Computed values

TiS$_2$ in P-3m1 / r²SCAN / formation energy -1.50 eV per atom; vs experiment: formation enthalpy = -407.1 kJ/mol, or -1.4064 eV/atom (A (low-temperature solid), 298 K)
TiB$_4$O$_2$N$_4$ in P3 / r²SCAN / net spin moment 0.00 μB per atom
Al17P18H3 in Cm / r²SCAN / bulk modulus K 80 GPa
Ni$_2$CoSi$_3$ in Cmmm / r²SCAN / density ρ 5.82 g/cm³ / energy relative to the most stable decomposition products 106 meV atom⁻¹ / cohesion energy 5.03 eV per atom / total DOS at the Fermi energy 0.35 per eV per atom
Sn$_{11}$HgSe$_{22}$ in P-1 / r2SCAN+rVV10 / density ρ 5.87 g/cm³ / energy relative to the most stable decomposition products 28 meV atom⁻¹ / cohesion energy 3.30 eV per atom / total DOS at the Fermi energy 0.15 per eV per atom
HfTiO4 in Pca21, interstitial H / the study of a defect (r2SCAN, against HSE06's band edges, with one trapped carrier's self-interaction removed) / defect formation energy E$_f$ (E$_F$ at midgap, most favorable chemical potentials) 0.18 eV
HfZr3O8 in P-42m, (111) surface / the study of adsorption in HSE06+D4 (starting from r2SCAN's structures) (remark: on one of two sides that nearly tie) / ΔE$_{ads}$ of F (HSE06-D4) 0.82 eV
Rh$_2$SiSb in P2$_1$/m, (001)-oriented surface / PBEsol / electron work function 4.72 eV
Al$_4$Zn$_2$Co in Cmcm / r²SCAN / net spin moment 0.00 μB per atom
TiZn$_4$Mg$_{11}$S$_{16}$ in I4/mmm, H in an interstitial position (H$_\text{i}$) / r²SCAN / binding energy of an extra hydrogen atom to the host lattice -0.87 eV / effective volume of one added hydrogen atom 8.6 Å^3 / ΔM$_{tot}$ of the cell on adding one H atom -0.52 μ_B
V$_3$TlS$_6$ in Cm / r²SCAN / maximum magnetic moment on an individual atom 1.42 μ_B / abs(P(E$_F$)) 0.00 %
W$_4$V$_8$Hf$_7$PtO$_{48}$ in P1 / r²SCAN / density ρ 4.77 g/cm³ / energy relative to the most stable decomposition products 23 meV atom⁻¹ / cohesion energy 6.53 eV per atom